DFT results

## Rb2BeO2 (P21/c)
r²SCAN results
E_form: -2.0 eV per atom